{"formula": "BiBeF5", "sg": "C2/c", "xc": "r2SCAN shifted to the HSE06 gap + spin-orbit coupling", "absorption threshold for vertical transitions at α = 1 μm⁻¹ [eV]": 4.75, "calculated energy difference ΔE (absorption onset minus band gap) [eV]": 0.00, "absorption threshold for vertical transitions at α = 10 μm⁻¹ [eV]": 4.79, "α_dir(589 nm) [per μm]": 0.00, "theoretical maximum power conversion efficiency of a 0.5 μm thick solar cell from direct absorption [%]": 0.0}
{"formula": "CaAgTaS4", "sg": "#63", "xc": "r2SCAN+rVV10 shifted to the HSE06 gap", "absorption threshold for vertical transitions at α = 1 μm⁻¹ [eV]": 2.94, "calculated energy difference ΔE (absorption onset minus band gap) [eV]": 0.18, "absorption threshold for vertical transitions at α = 10 μm⁻¹ [eV]": 3.46, "α_dir(589 nm) [per μm]": 0.00, "theoretical maximum power conversion efficiency of a 0.5 μm thick solar cell from direct absorption [%]": 4.9}
{"formula": "C18H20N2S2", "sg": "P-1", "xc": "r2SCAN+rVV10 shifted to the HSE06 gap", "absorption threshold for vertical transitions at α = 1 μm⁻¹ [eV]": 3.76, "calculated energy difference ΔE (absorption onset minus band gap) [eV]": 0.21, "absorption threshold for vertical transitions at α = 10 μm⁻¹ [eV]": 3.81, "α_dir(589 nm) [per μm]": 0.00, "theoretical maximum power conversion efficiency of a 0.5 μm thick solar cell from direct absorption [%]": 0.3}
{"formula": "Ba2AmSbO6", "sg": "#148", "xc": "r2SCAN shifted to the HSE06 gap", "absorption threshold for vertical transitions at α = 1 μm⁻¹ [eV]": 2.79, "calculated energy difference ΔE (absorption onset minus band gap) [eV]": 0.08, "absorption threshold for vertical transitions at α = 10 μm⁻¹ [eV]": 3.21, "α_dir(589 nm) [per μm]": 0.00, "theoretical maximum power conversion efficiency of a 0.5 μm thick solar cell from direct absorption [%]": 6.8}